{"compound": "c-ZrO2 (110) slab in vacuum (Fm-3m, 8 cation layers)", "system": "H2O adsorbed on both faces, 3 per 36 Å² on each", "method": "PBEsol on r²SCAN+rVV10 geometries", "remark": "not checked against measurements", "bulk energy of the parent phase with respect to monoclinic P21/c bulk [meV per cation]": 143.3}
{"compound": "free-standing (111) slab of polar orthorhombic (Pca21) HfO2 with 5 cation layers", "system": "polar c axis, 4 O replaced with F (2 F per O) on each face of a 45 Å² surface cell", "method": "r²SCAN on r²SCAN+rVV10 geometries", "remark": "not checked against measurements", "bulk energy of the parent phase with respect to monoclinic P21/c bulk [meV per cation]": 61.7, "vacuum level (VL) offset of the +P face with respect to the −P face [eV]": -1.38}
{"compound": "free-standing Hf0.5Zr0.5O2 slab (parent phase: tetragonal P42/nmc, orientation: (001), cation layers: 6)", "system": "hkl for a 3.6 × 3.6 × 5.2 Å cell, Hf/Zr planes alternating, 1 × (O → 2 F) per face per 26 Å²", "method": "one-shot HSE06 on r²SCAN+rVV10 orbitals and geometries", "remark": "not checked against measurements", "bulk energy of the parent phase with respect to monoclinic P21/c bulk [meV per cation]": 125.5}